Simulation summary

Formula  Case  Theory  Remark  lg of the substrate-to-substrate uptake rate ratio, W(110) divided by AlN, T = 150 °C
clean W(110) versus NH2-terminated AlN(0001) with one quarter of the top Al atoms carrying NH3 instead  initial uptake of tetrakis(dimethylamido)hafnium after the inhibitor trimethoxy(propyl)silane (100 Pa; a layer with a one-molecule gap in each cell wherever it stays), p_precursor = 10 Pa  transition-state theory on r2SCAN+rVV10 (no better than guessing on published processes)  this method missed its lab check on sticking probabilities; first steps on ideal surfaces, not a film's selectivity; this approach missed its lab check on selectivity  8.2